First-principles data

At the optPBE-vdW level, a substitutional Y impurity at the La site in LaNiCu2 in P6_3/mmc (25% Y) shows a N(E) within ~0.4 eV of E_F of 0.723 states/eV per atom. At the DFT-HSE06 level, CrMnIrSi in F-43m (remark: doubtful) shows a net magnetization of 0.50 μB/atom. According to r²SCAN+rVV10, a substitutional Fe impurity at the Mn site in MnNi3 in P6_3/mmc (1 in 6) has a N(E) within ~0.4 eV of E_F of 0.665 states/eV per atom, a spin polarisation of the electronic states near the Fermi level of -45.97 %, a total spin moment m_s of the cell of 33.41 μ_B and a maximum local spin moment of 3.609 μ_B. At the r²SCAN+rVV10 level, Cs2MnF2Cl4(100) surface in I4/mmm (6.9 Å film) (remark: doubtful: it includes the strain energy of another functional's geometry) shows a specific surface energy of 0.16 J m-2.